Calculations on CaTiN2 in No. 122 (at the lattice parameters of CaSnN2) with HSE06 hybrid DFT yield a theoretical VBM–CBM gap of 3.40 eV. Calculations on InHI in No. 71 with r2SCAN meta-GGA (remark: doubtful: it relaxed to a cell whose proportions differ from the given one's by over 8%) yield a theoretical VBM–CBM gap of 2.24 eV. With evGW@r²SCAN, we obtain for K2TlGaSe6 in Cm a theoretical VBM–CBM gap of 0.83 eV. Calculations on YSc2InN4 in No. 139 (-1% uniaxial strain parallel to [110]) with DFT (PBEsol) yield a theoretical VBM–CBM gap of 0.57 eV. With HSE06 hybrid DFT, we obtain for magnesium germanium phosphide in No. 122 (+2% equibiaxial strain in (100), other strain components zero) a theoretical VBM–CBM gap of 2.21 eV. In experiments on unstrained MgGeP2 (sphalerite, F-43m), the band gap is 2.0 eV. Calculations on 1T-tin diselenide in No. 164 with HSE06+D3(BJ) yield a theoretical VBM–CBM gap of 1.19 eV. Experimentally, it has a band gap of 1.02 eV. With HSE06 hybrid DFT, we obtain for Fe2Pt in No. 227 a theoretical VBM–CBM gap of 0.00 eV. With HSE06 hybrid DFT, we obtain for BeCu2GeSe3S in No. 8 a theoretical VBM–CBM gap of 0.94 eV. Calculations on Ag2Ga2STe3 in C2 with mTASK yield a theoretical VBM–CBM gap of 1.42 eV. With DD-r²SCANH, we obtain for Ca3PtO4 in No. 139 a theoretical VBM–CBM gap of 3.92 eV. With PBEsol+SOC, we obtain for half-Heusler YNiSb (ε_biax = -2.4% in the (001) plane) a theoretical VBM–CBM gap of 0.21 eV. With HSE06 hybrid DFT, we obtain for CsHS in P21/m a theoretical VBM–CBM gap of 4.25 eV. With HSE06 hybrid DFT, we obtain for Cs2SiClBr5 in No. 107 a theoretical VBM–CBM gap of 3.19 eV. Calculations on CsRbNa2S2 in No. 99 with PBEsol+D4 yield a theoretical VBM–CBM gap of 2.44 eV. With HSE12s+SOC, we obtain for Ta2Nb2CN in No. 156 a theoretical VBM–CBM gap of 0.00 eV. With WC, we obtain for NiAu8 in I4/mmm a theoretical VBM–CBM gap of 0.00 eV. With HSE06 hybrid DFT, we obtain for ZnGa2SiN4 in No. 25 a theoretical VBM–CBM gap of 2.39 eV. Calculations on Cu2AlGaS2Se2 in No. 5 with Hartree-Fock yield a theoretical VBM–CBM gap of 9.25 eV. Calculations on Ti2MoAlC2 in No. 186 with r²SCAN+SOC yield a theoretical VBM–CBM gap of 0.00 eV. With v2-sregTM, we obtain for TiCu in No. 51 a theoretical VBM–CBM gap of 0.00 eV. With HSE12s, we obtain for GaAlSb2 in No. 160 a theoretical VBM–CBM gap of 1.02 eV. Calculations on MgSbO2F in P21/m (+1% uniaxial strain along [001]) with r²SCANh yield a theoretical VBM–CBM gap of 4.41 eV. With HSE06 hybrid DFT, we obtain for SrPtGa2Si in No. 107 (at the lattice parameters of SrPtAl2Si) a theoretical VBM–CBM gap of 0.00 eV. With LAK, we obtain for Zr6PtSb2 in No. 189 a theoretical VBM–CBM gap of 0.00 eV. With r2SCAN meta-GGA, we obtain for CdHg2Zn2Se5 in No. 160 (ε_biax = +3.6% in the (0001) plane) a theoretical VBM–CBM gap of 0.29 eV. With HSE06 hybrid DFT, we obtain for NbF4 in I4/mmm (+2% uniaxial strain along [100], other dimensions held) a theoretical VBM–CBM gap of 0.00 eV. With HSE06 hybrid DFT, we obtain for Li2AuGe in No. 216 a theoretical VBM–CBM gap of 0.00 eV. Calculations on Hf2CrN3 in No. 71 (ε_biax = -0.75% in the (001) plane) with HSE06 hybrid DFT yield a theoretical VBM–CBM gap of 0.00 eV. Calculations on CsRbGeCl4 in No. 107 (+1% uniaxial strain parallel to [110]) with HSE06 hybrid DFT yield a theoretical VBM–CBM gap of 2.32 eV. With HSE06 hybrid DFT, we obtain for Ag3Ga in No. 221 (ε_biax = -0.8% in the (111) plane) a theoretical VBM–CBM gap of 0.00 eV. Calculations on Ru5Pt3 in No. 38 with r2SCAN meta-GGA yield a theoretical VBM–CBM gap of 0.00 eV. With LAK, we obtain for AcSeCl in No. 216 a theoretical VBM–CBM gap of 3.97 eV.